DFT results

Compound	Space group	System	Method	Total magnetic moment in charge state -2 [μB]
HfO2	Pca21	Si on Hf's site next to Sr on Hf's site	HSE06	0